formula & system & theory & remark & overall reaction energy per atom removed [eV] \\
\hline
β-ZrF$_{4}$(100) with one extra ZrF$_{4}$ unit & reaction Zr* + 4 F* + 2 SiI4(g) → ZrF2I2(g) + 2 SiFI3(g) at the added Zr atom (originally bonded to 6 F), 1.54 nm² supercell & RPBE//r2SCAN+rVV10 & r2SCAN+rVV10 missed its lab check on which materials etch & -0.45 \\
m-HfO$_{2}$($\bar{1}$11) fluorinated to 18.3 F per nm² & reaction Hf* + 4 F* + Htfac(g) → Hf vacancy + HfF3(tfac)(g) + HF(g) (tfac = trifluoroacetylacetonate) at a top Hf atom (originally bonded to 6 F; already out on the surface, 6.3 Å from its lattice site), 1.31 nm² cell of a rebuilt version of the surface & rev-vdW-DF2//r2SCAN+rVV10 & r2SCAN+rVV10 missed its lab check on which materials etch; the surface has many rebuilt forms, and lower ones may exist; the surface is metastable, as it has a lower form & 1.96 \\
α-AlF3(01-12) at its sixfold site & reaction Al* + 3 F* + 3 iPrOH(g) → Al vacancy + Al(OiPr)3(g) + 3 HF(g) at a top Al atom (originally bonded to 6 F), 1.92 nm² cell & ωB97M-V//r2SCAN+rVV10 & r2SCAN+rVV10 missed its lab check on which materials etch & 6.94 \\
GaF$_{3}$(01$\bar{1}$2) at its fivefold site & reaction Ga* + 3 F* + 2 SiH4(g) → Ga vacancy + GaH2F(g) + 2 SiH3F(g) at a top Ga atom (originally bonded to 5 F), 2.01 nm² supercell & rev-vdW-DF2//r2SCAN+rVV10 & r2SCAN+rVV10 missed its lab check on which materials etch & 2.48 \\